With r2SCAN+rVV10, we obtain for an O atom (bonded to C, and to Hf of the surface) of intact adsorbed acetic acid on bare monoclinic-phase HfO₂ (1̄11) substrate (surface coverage 0.76 nm⁻²) (remark: at best metastable, as a reacted form is lower) a length of the O–C bond of 1.33 Å, a distance from adsorbate O to the bonded surface Hf atom of 2.10 Å and a Δz above the uppermost heavy atom of the adsorbate-free surface of 0.6 Å.

Calculations on an O atom (bonded to C, and to 2 Mo of the surface) of intact adsorbed acetone on Mo(110) slab with a p(2×1) array of O adatoms in threefold-coordinated hollows (½ monolayer) (surface coverage 0.89 nm⁻²) with r2SCAN+rVV10 yield a length of the O–C bond of 1.25 Å, a shortest O–Mo bond length to the surface of 2.19 Å, a maximum O–Mo bond distance to the substrate of 2.26 Å and a Δz above the uppermost heavy atom of the adsorbate-free surface of 0.7 Å.